optB88-vdW gives Sr4GeTeI2 (P2/m, no. 10) a calculated band gap of 0.31 eV.

r2SCAN predicts that YAlIn2N4 (P-42m, no. 111) has a calculated band gap of 1.03 eV.

GW (G₀W₀@HSE06) gives KAgNaIrH6 (F-43m, no. 216) a calculated band gap of 4.93 eV.

B3LYP gives 3R-YCuO2 ((0001) biaxial strain, ε = +1.6%) a calculated band gap of 4.41 eV. Measurements on unstrained YCuO2 (phase not stated) find an optical gap of 3.5 eV.